When the reaction Ru(EtCp)2 → C14H17Ru* + H* (by C-H scission; Ru(EtCp)2 = bis(ethylcyclopentadienyl)ruthenium) at a full inhibitor layer of (dimethylamino)trimethylsilane (bound by SiMe3(NMe2) → SiC5H14N* + ½ H2; 2.0 per nm²) on clean W(110) surface (1.48 nm² cell) is calculated with r2SCAN+rVV10 (remark: not checked against measurements; the inhibitors move aside, over an unknown barrier), the transition-state energy (relative to the separated reactants) is 0.89 eV, the activation barrier (from the adsorbed state) is 1.54 eV, the shift of the transition-state energy by the inhibitor (inhibited less uninhibited surface, each at its best site) is 4.91 eV and the reaction energy (from the separated reactants to the adsorbed products) is -0.66 eV.